Calculated properties

RhSeCl in P63mc was studied in r²SCAN+rVV10, where its ρ equals 5.85 g/cm^3, its E_compound − E_competing phases equals -56 meV atom⁻¹ and its cohesive energy per atom equals 4.04 eV per atom.
Within r2SCAN, the lanthanum yttrium ruthenium boride LaYRu4B4 in F222, orthorhombic is found to have a ρ of 7.62 g/cm^3, an E_compound − E_competing phases of 11 meV atom⁻¹, a cohesive energy per atom of 6.39 eV per atom and a total DOS at the Fermi energy of 0.33 per eV per atom.